According to DFT (PBEsol), Ca2NaP2Rb in P4mm has a directionally averaged hole effective mass (harmonic mean) of 0.709 mₑ.
According to DFT (PBEsol), Ba2CdSb2 in Cmc2_1 has a directionally averaged hole effective mass (harmonic mean) of 0.227 mₑ, a GH of 17.74 GPa, an E_Hill of 45.10 GPa, a ν_VRH of 0.271, a vL (polycrystal) of 3.145 km/s and a transverse elastic wave velocity in the polycrystal of 1.762 km/s.